First-principles data

the reaction Mo((CH3)3CN)N* → MoN* + (CH3)3CN* on Mo/N-terminated β-Mo2N(001) / harmonic transition-state theory on rev-vdW-DF2 (remark: this method missed its lab check on barriers; the program warned about an electronic state) / log10 of the rate constant of the forward reaction in s⁻¹ at 200 °C: 2.7 / log10 of the rate constant of the forward reaction in s⁻¹ at 300 °C: 4.4 / log10 of the rate constant of the forward reaction in s⁻¹ at 400 °C: 5.6
CH3CH(CH2)OH* → CH2CH(CH2)OH* + H* on Ir(111) / harmonic transition-state theory on RPBE//rev-vdW-DF2 / log10 of the rate constant of the forward reaction in s⁻¹ at 200 °C: 3.9 / log10 of the rate constant of the forward reaction in s⁻¹ at 300 °C: 5.4 / log10 of the rate constant of the forward reaction in s⁻¹ at 400 °C: 6.4 / common logarithm of the rate constant of the back reaction in s⁻¹ per site, at 300 °C and unit coverages: 5.4
the reaction CH* + O* → OH* + C* on Mo(321) / harmonic transition-state theory on r2SCAN+rVV10//rev-vdW-DF2 (remark: the same calculation in rev-vdW-DF2 missed its lab check on barriers) / log10 of the forward rate constant in site⁻¹ s⁻¹ at 200 °C and unit coverages: -0.1 / log10 of the forward rate constant in site⁻¹ s⁻¹ at 300 °C and unit coverages: 2.2 / log10 of the forward rate constant in site⁻¹ s⁻¹ at 400 °C and unit coverages: 3.8 / common logarithm of the rate constant of the back reaction in s⁻¹ per site, at 300 °C and unit coverages: 7.6
elementary step NH2* → NH* + H* on NH-precovered Rh(111) (7.9 NH/nm²), surface cell area 1.01 nm² / harmonic transition-state theory on optB88-vdW//rev-vdW-DF2 (remark: the same calculation in rev-vdW-DF2 missed its lab check on clean surfaces' barriers; the layer rearranges into a higher form than its reference, and a lower one may exist; the barrier may be too high, as the path starts above the reactants' lowest state) / log10 of the rate constant of the forward reaction in s⁻¹ at 200 °C: -1.6 / log10 of the rate constant of the forward reaction in s⁻¹ at 300 °C: 0.9 / log10 of the rate constant of the forward reaction in s⁻¹ at 400 °C: 2.8
CHCHCH* → C2H2* + CH* on Al-terminated θ-CuAl2(001) / harmonic transition-state theory on rev-vdW-DF2 (remark: this method missed its lab check on barriers; a much lower path may exist) / log10 of the rate constant of the forward reaction in s⁻¹ at 200 °C: -3.3 / log10 of the rate constant of the forward reaction in s⁻¹ at 300 °C: -0.5 / log10 of the rate constant of the forward reaction in s⁻¹ at 400 °C: 1.5 / common logarithm of the rate constant of the back reaction in s⁻¹ per site, at 300 °C and unit coverages: -0.4
dissociation of WO(N(CH3)2)* into W(N(CH3)2)* and O* on the W(110) surface / harmonic transition-state theory on optB88-vdW//rev-vdW-DF2 (remark: the same calculation in rev-vdW-DF2 missed its lab check on barriers) / log10 of the rate constant of the forward reaction in s⁻¹ at 200 °C: 0.6 / log10 of the rate constant of the forward reaction in s⁻¹ at 300 °C: 2.8 / log10 of the rate constant of the forward reaction in s⁻¹ at 400 °C: 4.3 / common logarithm of the rate constant of the back reaction in s⁻¹ per site, at 300 °C and unit coverages: 6.0
the reaction Ta((CH3)3CN)(NH3)* → Ta((CH3)3CNH)(NH2)* on N-terminated ε-TaN(10-11) / harmonic transition-state theory on r2SCAN+rVV10//rev-vdW-DF2 (remark: the same calculation in rev-vdW-DF2 missed its lab check on barriers; a much lower path may exist) / log10 of the rate constant of the forward reaction in s⁻¹ at 200 °C: -0.5 / log10 of the rate constant of the forward reaction in s⁻¹ at 300 °C: 1.7 / log10 of the rate constant of the forward reaction in s⁻¹ at 400 °C: 3.4 / log₁₀ of the backward rate constant k_b (s⁻¹) at 300 °C: -1.7
the reaction Sc(CH3CH(CH2)CH3)Cp2* → ScCp2* + CH3CH(CH2)CH3* on Al/Sc-terminated Al3Sc(111) / harmonic transition-state theory on optB88-vdW//rev-vdW-DF2 (remark: the same calculation in rev-vdW-DF2 missed its lab check on barriers; a pose with a barely broken bond is lower) / log10 of the rate constant of the forward reaction in s⁻¹ at 200 °C: 11.6 / log10 of the rate constant of the forward reaction in s⁻¹ at 300 °C: 11.9 / log10 of the rate constant of the forward reaction in s⁻¹ at 400 °C: 12.2
on Ru(0001), the step Ru(cyclo-CH2CHCHCHCHCH)(C6H6)(a) → Ru(C6H6)(a) + cyclo-CH2CHCHCHCHCH(a) / harmonic transition-state theory on rev-vdW-DF2 (remark: this method missed its lab check on barriers; the barrier may be far too high, as the path may not begin at the reactant's lowest pose) / log10 of the rate constant of the forward reaction in s⁻¹ at 200 °C: 3.5 / log10 of the rate constant of the forward reaction in s⁻¹ at 300 °C: 5.4 / log10 of the rate constant of the forward reaction in s⁻¹ at 400 °C: 6.8 / common logarithm of the rate constant of the back reaction in s⁻¹ per site, at 300 °C and unit coverages: 0.6
reaction Ru(dmbd)(CO)* → Ru(CO)* + dmbd* on Ru/Si-terminated CsCl-type RuSi(110), dmbd: 2,3-dimethylbutadiene / harmonic transition-state theory on rev-vdW-DF2 (remark: this method missed its lab check on barriers) / log10 of the rate constant of the forward reaction in s⁻¹ at 200 °C: -5.8 / log10 of the rate constant of the forward reaction in s⁻¹ at 300 °C: -2.2 / log10 of the rate constant of the forward reaction in s⁻¹ at 400 °C: 0.3 / common logarithm of the rate constant of the back reaction in s⁻¹ per site, at 300 °C and unit coverages: 7.0
reaction N2* → 2 N* on Sc/Si-terminated ScSi(010) (axes c < a < b) / harmonic transition-state theory on rev-vdW-DF2 (remark: this method missed its lab check on barriers; an earlier saddle may be higher; no saddle was found on the path) / log10 of the rate constant of the forward reaction in s⁻¹ at 200 °C: 11.2 / log10 of the rate constant of the forward reaction in s⁻¹ at 300 °C: 11.5 / log10 of the rate constant of the forward reaction in s⁻¹ at 400 °C: 11.7 / reactive sticking coefficient at 300 °C (log10): 0.0
cleavage of hydrogen from surface-bound CH2N, with HCN and H both staying adsorbed, on tetragonal MoSi2(112) terminated by silicon / harmonic transition-state theory on RPBE//rev-vdW-DF2 (remark: the barrier may be too low, as DFT didn't follow the whole path) / log10 of the rate constant of the forward reaction in s⁻¹ at 200 °C: -0.1 / log10 of the rate constant of the forward reaction in s⁻¹ at 300 °C: 2.3 / log10 of the rate constant of the forward reaction in s⁻¹ at 400 °C: 3.9